DFT results

La8Bi2As3PTe2 (C2/m, #12) / PET-OMAD-S (machine-learned potential) / compression modulus 61 GPa
KTlTe2 (I4/mcm, #140) / vdW-DF-cx / compression modulus 21 GPa
LiCu4Zn4 (I4/mmm) / SevenNet-0 (machine-learned potential) / compression modulus 80 GPa
CsRbO (R3m, #160) / SevenNet-l3i5 (machine-learned potential) / compression modulus 5 GPa
Sb2SSe2 (R-3m, #166) / DFT-LDA / compression modulus 48 GPa
MgPd2Ag6 (C2/m, #12) / MACE-MPA-0 (machine-learned potential) / compression modulus 90 GPa
BeCd3S2Te2 (R3m) / SevenNet-l3i5 (machine-learned potential) / compression modulus 46 GPa
Bi2Sb2SeTe5 (P2/m, #10) / PET-OMat-S+D3(BJ) (machine-learned potential) / compression modulus 39 GPa
Ba3YHf2O9 (P-3m1, #164) / HSE / compression modulus 142 GPa
Ta2Ru3Al (P4/mmm, #123) / GGA-PBEsol / compression modulus 255 GPa
NaCdAs (F-43m) / PET-OMAD-S (machine-learned potential) / compression modulus 42 GPa
MgPdO3 (R-3) / GGA-PBEsol / compression modulus 170 GPa
PdSnSe2 (R-3m) / PET-OMat-S (machine-learned potential) / compression modulus 65 GPa
TiAu9 (C2/m) / PET-OMat-S (machine-learned potential) / compression modulus 135 GPa
YPt5Al2 (I4/mmm) / MACE-MPA-0 (machine-learned potential) / compression modulus 183 GPa
TiCrIrZn (F-43m) / MACE-MPA-0 (machine-learned potential) / compression modulus 202 GPa
CaPdF5 (C2/c, #15) / GGA-PBEsol / compression modulus 76 GPa
NiPtAl (Pnma, #62) / PET-OMat-S (machine-learned potential) / compression modulus 186 GPa
Hf2GaC (R-3m, #166) / PET-MAD-S 1.6 (machine-learned potential) / compression modulus 137 GPa
SbAt3 (R-3) / r2SCAN+D3(BJ) / compression modulus 13 GPa
Ir3Zn (I4/mmm, #139) / GGA-PBEsol / compression modulus 309 GPa
La2PdGa (P4/mmm, #123) / GGA-PBEsol / compression modulus 67 GPa
Sc4Zn3Al (R-3m) / GGA-PBEsol / compression modulus 83 GPa
TiIrO4 (I41md) / GGA-PBEsol / compression modulus 260 GPa
Ti4CoAg (P4/mmm) / GGA-PBEsol / compression modulus 140 GPa
Al5PSb2As2 (Cm, #8) / PET-MAD-S 1.6 (machine-learned potential) / compression modulus 61 GPa
LaRhCuZn (R3m, #160) / MACE-MPA-0 (machine-learned potential) / compression modulus 67 GPa
Rh5Sn (C2/m, #12) / PET-OMat-S (machine-learned potential) / compression modulus 213 GPa
Ca2La3Ir2 (C2/m, #12) / SevenNet-0 (machine-learned potential) / compression modulus 36 GPa
HfNb3Mo2N6 (P3m1, #156) / PET-OMAD-S (machine-learned potential) / compression modulus 301 GPa
PbSn3Te2Se2 (Cmmm, #65) / GGA-PBEsol / compression modulus 50 GPa
NaLi2CrO4 (I-42m, #121) / GGA-PBEsol / compression modulus 55 GPa